First-principles data

Sr3BiO (Pm-3m) / r2SCAN+rVV10 / surface energy γ of the lowest-energy face in its most stable termination 0.37 J m-2 / electron work function for the energetically most favorable surface orientation and termination 2.89 eV
LaPd2Ge (Pnma) / r2SCAN / surface energy γ of the lowest-energy face in its most stable termination 1.05 J m-2 / plan-view Pd share of the lowest-surface-energy plane 49 %
BaThRu2Si2 (Pmma) / r2SCAN / surface energy γ of the lowest-energy face in its most stable termination 0.26 J m-2 / electron work function for the energetically most favorable surface orientation and termination 2.06 eV
BaSc8SnSb4Te5 (P2/m) / r2SCAN / surface energy γ of the lowest-energy face in its most stable termination 0.42 J m-2 / electron work function for the energetically most favorable surface orientation and termination 1.42 eV
Cs2Na10Pt13Cu10 (C2/m) / r2SCAN / surface energy γ of the lowest-energy face in its most stable termination 0.03 J m-2 / electron work function for the energetically most favorable surface orientation and termination 1.06 eV
Ra5Sb4Te3 (C2/m) / r2SCAN+rVV10 / surface energy γ of the lowest-energy face in its most stable termination 0.35 J m-2
Mn4Al3 (C2/m) / r2SCAN / surface energy γ of the lowest-energy face in its most stable termination 1.43 J m-2 / electron work function for the energetically most favorable surface orientation and termination 4.16 eV / plan-view Al share of the lowest-surface-energy plane 71 %
SrSc2Hf2Sb2S (I4/mmm) / r2SCAN / surface energy γ of the lowest-energy face in its most stable termination 0.48 J m-2 / electron work function for the energetically most favorable surface orientation and termination 1.33 eV
BaLaYSnOS (P4/mmm) / r2SCAN+rVV10 / surface energy γ of the lowest-energy face in its most stable termination 0.52 J m-2 / electron work function for the energetically most favorable surface orientation and termination 1.91 eV
BaY2Sc29S32 (P4/mmm) / r2SCAN / surface energy γ of the lowest-energy face in its most stable termination 0.58 J m-2
Ta8InTe (P4/nmm) / r2SCAN+rVV10 / surface energy γ of the lowest-energy face in its most stable termination 0.50 J m-2
Y7ThN8 (P4/mmm) / r2SCAN / surface energy γ of the lowest-energy face in its most stable termination 1.02 J m-2 / electron work function for the energetically most favorable surface orientation and termination 1.61 eV